At the DFT (r2SCAN) level, Y5Au4Zn (P4/mmm) shows a resistivity–mean free path product along the worst axis of 21.0 ×10⁻¹⁶ Ω m².
At the DFT (r2SCAN) level, TmNi4P2 (P42/mnm) shows a resistivity–mean free path product along the worst axis of 19.5 ×10⁻¹⁶ Ω m².
According to DFT (r2SCAN), Na2MnV2S6 (C2/m) has a resistivity–mean free path product along the worst axis of 612 ×10⁻¹⁶ Ω m² and a degree of spin polarization of the current of 100 %.
At the DFT (r2SCAN) level, Ba2In3Ge2 (C2/m) shows a resistivity–mean free path product along the worst axis of 33.4 ×10⁻¹⁶ Ω m².
At the DFT (r2SCAN) level, VMnAs (Pnma) shows a resistivity–mean free path product along the worst axis of 92.7 ×10⁻¹⁶ Ω m² and a degree of spin polarization of the current of -48 %.
At the DFT (r2SCAN) level, LaPtSnSi (P21/m) shows a resistivity–mean free path product along the worst axis of 33.2 ×10⁻¹⁶ Ω m².
At the DFT (r2SCAN) level, Y2Pd4Pt2B (I4/mmm) shows a resistivity–mean free path product along the worst axis of 27.0 ×10⁻¹⁶ Ω m².
At the DFT (r2SCAN) level, Hf3Cu2Au (P4mm) shows a resistivity–mean free path product along the worst axis of 24.7 ×10⁻¹⁶ Ω m² and a degree of spin polarization of the current of -20 %.